Compound	Symmetry	System	Theory	Remark	Result
MgGdPtGe2	#119	-	AM05+U	-	D(E) averaged from about 0.2 eV below to about 0.2 eV above EF 0.202 states/eV per atom; spin polarization near EF -8.40 %; largest single-site spin moment (m_max) 6.920 μB
LaGa2	I41/amd	-	TPSS	-	D(E) averaged from about 0.2 eV below to about 0.2 eV above EF 0.726 states/eV per atom
rock-salt ZrC	Fm-3m	-	HSEsol	-	D(E) averaged from about 0.2 eV below to about 0.2 eV above EF 0.107 states/eV per atom
Ru3Cu	#47	-	r²SCAN	-	D(E) averaged from about 0.2 eV below to about 0.2 eV above EF 1.051 states/eV per atom; avg. Fermi velocity vF 3.735 10⁵ m/s; unscreened plasma energy averaged over polarisation directions 6.391 eV; direction-averaged resistivity scaling figure of merit (ρ0λ) 5.808 10⁻¹⁶ Ω m²
MnCo3Ga4	#123	-	r²SCAN	doubtful: the cells may be in different spin or electronic states, so their differences needn't come from the stated change	D(E) averaged from about 0.2 eV below to about 0.2 eV above EF 0.432 states/eV per atom; spin polarization near EF -3.95 %; largest single-site spin moment (m_max) 3.332 μB
Zr2S2SeTe	#156	+1.5% (0001) biaxial strain	HSE06+D3(BJ)	-	D(E) averaged from about 0.2 eV below to about 0.2 eV above EF 0.157 states/eV per atom; E_strain 4.784 meV/atom; mean in-plane stress σ∥ (positive = tensile) 2.104 GPa
Sr2Au3Ge	#166	+1.5% (0001) biaxial strain	SCAN	-	D(E) averaged from about 0.2 eV below to about 0.2 eV above EF 0.371 states/eV per atom
TaMo	#12	-	TASK	-	D(E) averaged from about 0.2 eV below to about 0.2 eV above EF 0.591 states/eV per atom